First-principles data

| formula | space group | system | functional | remark | magnetization M [μ_B/atom] |
|---|---|---|---|---|---|
| NbMnIrAl | F-43m | (110) surface, 4.3 Å film | HISS | - | 0.6 |
| AgCuF6 | R-3 | (10-10) surface, 6.1 Å film | r²SCAN | - | 0.1 |
| VTa2O6(11-20) slab | P-31m | 5.2 Å film | r²SCAN | - | 0.3 |
| CrFrSe2 | - | (11-20) thin film, about 8 Å thick (on the ordered crystal's own axes), with Cs for the outermost Fr | HSE06 | - | 0.8 |
| FeSr2O3 | Immm | - | MVS | - | 0.7 |
| Ba2TbSbO6 | Fm-3m | - | PBEsol | - | 0.6 |
| CsCuF3 | P4/mbm | (101) surface, 10.0 Å film | PBEsol | - | 0.1 |
| Mn2TiO6(10-10) slab | P-31m | 12.4 Å film | PBEsol+U | not the ground state | 0.7 |
| IrF4 | Fdd2 | - | HISS | - | 0.2 |
| Co2Cr(010) slab | Cmcm | 6.4 Å film | optB86b-vdW+SOC | - | 0.4 |
| PtVSSe3 | Cm | isolated sheet, 2 layers | HSE12s | - | 0.2 |
| MnB4(010) slab | Pnnm | 10.7 Å film | r²SCAN | doubtful | 0.2 |